{"compound": "Ba3Cu2Si4", "space_group": "C2/m", "method": "r2SCAN", "real part of the relative permittivity at 633 nm": 3.4, "ε″(633 nm)": 7.2}
{"compound": "Pd8AgZn2", "space_group": "C2/m", "method": "r2SCAN", "real part of the relative permittivity at 633 nm": -9.9, "ε″(633 nm)": 19}
{"compound": "NiPtZnAl", "space_group": "F-43m", "method": "r2SCAN", "real part of the relative permittivity at 633 nm": -5.2, "ε″(633 nm)": 9.7}
{"compound": "L21 Ni2HfAl", "method": "r2SCAN", "real part of the relative permittivity at 633 nm": 6.1, "ε″(633 nm)": 8.8}